Computed values

[LAK on r2SCAN geometries] low-density a-InGaZnO4 model with ρ = 5.53 g·cm⁻³, O atom (bonded to 1 In and 2 Ga; 2.86 Å from the defect) at interstitial H (charge -1; as a hydroxyl; nearest metals In at 2.6 Å, Ga at 2.6 Å, Ga at 3.1 Å, In at 3.3 Å and Ga at 3.4 Å) (remark: such values missed their lab check; a learned potential made the glass; metals trap two of the electrons, and in HSE06 such forms are almost never as stable as charge +1): C_Q (e²qQ/h) of ¹⁷O = 5.52 MHz